Simulation summary

HSEsol predicts that Nb9AsO25 (P4/n) (+3% uniaxial strain along [110]) has a computed smallest direct gap of 3.779 eV.

hybrid DFT (HSE06) gives hafnium monoxide (HfO) (#189) ([11-20] axis strained uniaxially by -1%) (remark: doubtful) a computed smallest direct gap of 0.494 eV.

DFT (r2SCAN) predicts that C4H6P10 (#14) has a computed smallest direct gap of 0.455 eV.

r²SCAN0 predicts that C9H8BrNO (#2) (under 6 GPa pressure) has a computed smallest direct gap of 4.738 eV.

WC predicts that MgPb4Zn2Te7 (#44) has a computed smallest direct gap of 0.859 eV.

hybrid DFT (HSE06) predicts that NaSrSb (#194) ([1-100] axis strained uniaxially by -0.5%) has a computed smallest direct gap of 0.269 eV, an energy relative to the unstrained cell of 0.040 meV/atom and a uniaxial stress, positive in tension of -0.064 GPa.

hybrid DFT (HSE06) predicts that PtZrTiSe6 (#8) (keeping the HfZrTiSe6 lattice) has a computed smallest direct gap of 1.078 eV.

hybrid DFT (HSE06) predicts that ordered BaMg0.5Cd0.5As2 (#119) (keeping the Ba2MgZnAs4 lattice) has a computed smallest direct gap of 0.307 eV.

HSE12 predicts that YBr3 (R-3) has a computed smallest direct gap of 5.798 eV.

revM11 predicts that Ag2Bi2O2SSe (#99) has a computed smallest direct gap of 6.043 eV.

hybrid DFT (HSE06) gives HfSiC2 (#160) ([0001] axis strained uniaxially by +2.25%) a computed smallest direct gap of 1.628 eV and a median energy of the optical transitions of 5.388 eV.

DD-RSH-CAM predicts that corundum-type indium oxide (#167) ([1-100], [11-20] shear strain component = +2.25%) has a computed smallest direct gap of 3.560 eV. In experiments on unstrained In2O3 (cubic, Ia-3), the band gap is 2.8 eV.

DFT (PBEsol) gives BaAl2TiO6 (#123) (keeping the BaAl2HfO6 lattice) a computed smallest direct gap of 0.901 eV.

hybrid DFT (HSE06) gives zinc sulfide (ZnS) (#186) a computed smallest direct gap of 3.325 eV. When ZnS (sphalerite, F-43m) is measured, the band gap is 3.7 eV (0 K).

hybrid DFT (HSE06) gives PbBiSe2F (#129) (keeping the BaBiSe2F lattice) a computed smallest direct gap of 1.238 eV and a median energy of the optical transitions of 2.564 eV.

DFT (r2SCAN) gives B6P3AsSb2 (#156) a computed smallest direct gap of 1.429 eV.

B3LYP predicts that Sr2CdBi2 (Cmc21) has a computed smallest direct gap of 0.835 eV.

GW (G₀W₀@HSE06) predicts that zirconium disulfide (ZrS2) (#227) has a computed smallest direct gap of 1.668 eV.

TASK predicts that CSe2 (Cmce) (at 1 GPa) has a computed smallest direct gap of 2.893 eV.

DFT-LDA predicts that Pb2BiTaO6 (#12) has a computed smallest direct gap of 2.060 eV.

DD-RSH-CAM gives ScBr2I (#12) a computed smallest direct gap of 5.039 eV.

hybrid DFT (HSE06) predicts that In7As4Sb3 (#146) has a computed smallest direct gap of 0.302 eV and a hole mass (harmonic mean over directions) of 0.051 m_e.

DFT-LDA gives HgPbTe2 (#186) a computed smallest direct gap of 0.582 eV.

hybrid DFT (HSE06) predicts that thallium hexafluoroantimonate (TlSbF6) (#148) has a computed smallest direct gap of 5.529 eV and a hole mass (harmonic mean over directions) of 3.585 m_e.